SrCuO2, (100)-oriented film, t ≈ 9 Å, outermost Cu atoms replaced with Ni by DFT-HSE06 (remark: doubtful: the cells may be in different spin or electronic states, so their differences needn't come from the stated change) → electron work function 2.98 eV
Pd9AgBi2 in P4/mmm, no. 123, Au substitutional on Pd (AuPd) (site 2 of 4), substituted fraction x = 1/18 by DFT-PBEsol → ΔE_sub 0.24 eV
Mg5S4Se in I4/mmm, (100) surface, 5.6 Å film by rSCAN → ionization potential 4.24 eV
LaAu2Ge2 in P4/nmm, neutral Ge vacancy (5-fold site), 30-atom cell by r2SCAN+SOC → mean density of states in a window of roughly ±0.4 eV centred on E_F 0.391 states/eV per atom
Sn2Ge3C in Cm, no. 8, neutral interstitial C (C(i)), 30-atom cell, μ_i = μ_i(pure element) by r2SCAN+rVV10 (remark: doubtful: it includes the strain energy of another functional's geometry) → defect formation energy 1.27 eV
ordered Hf0.5Ti0.5N in R3m, no. 160, neutral N vacancy (VN) (next to 3 Hf and 1 Ti), periodic cell with 28 atoms by HSE03 → mean density of states in a window of roughly ±0.4 eV centred on E_F 0.305 states/eV per atom
Pd3Zn2O8 in C2/m, no. 12 by DFT-HSE06 → calculated direct gap E_g,dir 2.820 eV
UGeTe(1 0 0) slab in I4/mmm, no. 139, 4.1 Å thick layer by DFT (LDA) → net magnetization 0.65 μ_B/atom
copper chromate in Cmcm, no. 63 by BEEF-vdW → net magnetization 0.17 μ_B/atom
Ni3AsS(1 1 0) slab in Pmc21, no. 26, 9.5 Å thick layer by DFT-r2SCAN → mean density of states in a window of roughly ±0.2 eV centred on E_F 0.713 states/eV per atom
Ti4AuAsN2 in P-6m2, P substituting for As, 1 in 4 by DFT-HSE06 → ΔE_sub -0.56 eV
ordered Cd0.8Zn0.2O(11-20) slab in R3m, no. 160, 7.0 Å thick layer by vdW-DF-C09 (remark: doubtful: it includes the strain energy of another functional's geometry) → γ_surf 1.08 J/m^2
Hf8C2N3 in C2/m, no. 12, neutral N vacancy (VN) (site 1 of 2), periodic cell with 26 atoms by r2SCAN+SOC → mean density of states in a window of roughly ±0.4 eV centred on E_F 0.464 states/eV per atom
dicopper tin trisulfide(1 0 0) slab in Cmc21, no. 36, 11.4 Å thick layer by DFT-HSE06 → electron affinity (EA) 4.32 eV
rock-salt SnTe in Fm-3m, (11-20) surface, 8.9 Å film by vdW-DF2 → electron affinity (EA) 4.29 eV [observed: SnTe (cubic, Fm-3m): electron affinity 4.5 eV (298 K)]
Ta2WMoSe8 in P3m1, no. 156, P substitutional on Se (PSe) (site 1 of 8), substituted fraction x = 1/24 by HSE06+D3(BJ) → mean density of states in a window of roughly ±0.4 eV centred on E_F 0.279 states/eV per atom